Simulation summary

Within r²SCAN molecular dynamics, the recoil ejection of N from the surface of initially bare Mo(110), then modified (added N: 14.3 per nm²) (kick along the outward normal to the N atom, which has 2 N-Mo bonds to the surface and is outermost, 0.84 nm² cell at 0 K, one trajectory after a recoil of 8.372 eV) is found to have a normal kinetic energy of the N atom at 68.85 fs of 0.71 eV.

The recoil ejection of N from the surface of surface obtained by adding 1.5 N atoms per nm² to bare Cu(111) (3.786 eV primary knock-on atom N in the topmost position, 3 N–Cu bonds to the slab, directed along the normal toward vacuum, 0.66 nm² cell, 0 K, one simulation) was studied in r²SCAN molecular dynamics, where its normal kinetic energy of the N atom at 7.93 fs equals 2.48 eV, its normal kinetic energy of the N atom at 18.96 fs equals 1.08 eV, its normal kinetic energy of the N atom at 34.93 fs equals 0.51 eV, its normal kinetic energy of the N atom at 54.58 fs equals 0.30 eV and its normal kinetic energy of the N atom at 82.65 fs equals 0.20 eV.